Simulation summary

Crystal & Space group & Case & Method & Remark & Result \\
\hline
Al2Ru & I4/mmm & nickel at the aluminum position, sublattice concentration 1/18 & r2SCAN meta-GGA & doubtful & M_tot per cell 0.111 μB; highest spin moment of any atom 0.103 μB \\
CrPtPd6 & P4/mmm & neutral Pd vacancy (site 1 of 2), 32-atom cell & r2SCAN meta-GGA & doubtful & M_tot per cell 8.839 μB \\
In6P3AsSb2 & Pm & neutral indium vacancy (site 4 of 6), simulation box of 24 atoms & DFT (PBEsol) & doubtful & M_tot per cell 0.020 μB; highest spin moment of any atom 0.003 μB \\
rocksaline MoMgN2 & - & lutetium at the molybdenum position, sublattice concentration 1/8 & DFT-LDA & doubtful & M_tot per cell 0.435 μB; highest spin moment of any atom 0.090 μB \\
La6OsI10 & P-1 & neutral Os interstitial, 34-atom cell & r2SCAN meta-GGA & - & M_tot per cell 2 μB; highest spin moment of any atom 0.140 μB \\
MnBa2As2O8 & P-1 & tin at the arsenic position, sublattice concentration 1/4 & OFR2 & - & M_tot per cell 9 μB; highest spin moment of any atom 4.409 μB \\
TiVO4 & P21/m & P substituting for O (site 4 of 4), 1 in 16 & PBEsol+SOC & - & M_tot per cell 2.999 μB; highest spin moment of any atom 0.889 μB; largest magnitude of the atomic orbital moment μL 0.020 μB \\
NaCl-type NpTe & - & zirconium at the neptunium position, sublattice concentration 1/16 & HSE06 hybrid DFT & - & M_tot per cell 64.76 μB; highest spin moment of any atom 3.867 μB \\
Al4In4P7As & P2 & tin at the phosphorus position (site 3 of 5), sublattice concentration 1/14 & GAM & doubtful & M_tot per cell 0.110 μB; highest spin moment of any atom 0.025 μB \\
alpha-LaB3O6 & - & hydrogen at the oxygen position (site 1 of 3), sublattice concentration 1/36 & r²SCAN+D4 & - & M_tot per cell 1 μB; highest spin moment of any atom 0.146 μB \\
SrHOI & P63mc & neutral I interstitial, 32-atom cell & DFT (PBEsol) & - & M_tot per cell 1 μB; highest spin moment of any atom 0.309 μB \\
RuLaBa2O6 & P-1 & lutetium at the barium position, sublattice concentration 1/6 & DFT (PBEsol) & not the ground state & M_tot per cell 8 μB \\
CaCl2 & P42/mnm & yttrium at the calcium position, sublattice concentration 1/8 & r2SCAN meta-GGA & - & M_tot per cell 1 μB; highest spin moment of any atom 0.486 μB \\
SnPbO3 & R-3 & bismuth at the tin position, sublattice concentration 1/8 & DFT-LDA & - & M_tot per cell 1 μB; highest spin moment of any atom 0.221 μB \\
Zn2MgSe2Te & P3m1 & bismuth at the selenium position (site 4 of 4), sublattice concentration 1/12 & r²SCAN+D3(BJ)-ATM & doubtful: the moment doesn't fit the electron count, so bands are partly filled on this k-mesh & M_tot per cell 0.741 μB; highest spin moment of any atom 0.170 μB \\
elpasolite-type AlNaRb2F6 & - & lead at the aluminum position, sublattice concentration 1/4 & AM05 & - & M_tot per cell 0.999 μB; highest spin moment of any atom 0.311 μB \\